First-principles data

m-ZrO2 (001) slab in vacuum (P21/c, 6 cation layers), NH3 uptake: 1 per 27 Å² per face by r2SCAN+rVV10 (remark: not checked against measurements; sensitive to the arrangement of H) → absolute value of the vacuum-level discontinuity across the film 0.00 eV, ionisation energy minus that of the adsorbate-free film (taken from the bulk valence band edge, mean of both sides) -1.11 eV
elementary step NH3* → NH2* + H* on NH-covered Rh(111) with 7.9 preadsorbed NH per nm², 1.01 nm² of surface per periodic cell by RPBE//rev-vdW-DF2 (remark: not checked against measurements; the layer rearranges into a higher form than its reference, and a lower one may exist) → reaction energy with each species adsorbed separately 1.52 eV
sulfur at the Σ11 [1-10](332) symmetrical tilt grain boundary in body-centered cubic molybdenum, interstitially segregated, 1.07 solute atoms per square nanometre by r2SCAN + Landauer transport (remark: this method missed its lab check on pure metals' clean boundaries; may not be converged) → solute-induced increase in specific grain boundary resistance -0.002 fΩ m², specific resistance 0.912 fΩ m², electron reflection coefficient R (mean) 52.3 %, areal Landauer conductance 0.5737 ×10¹⁵ S/m²
gaseous Sn(NH2)3, name: triamidotin by ωB97M-V//ωB97X-D3(BJ) → anion energy change on optimisation from the neutral molecule's geometry -0.57 eV